Q: What does r2SCAN meta-GGA give for rhombohedral Ag$_{3}$Ga (R$\bar{3}$m)?
A: The volume is 16.9 Å³ per atom.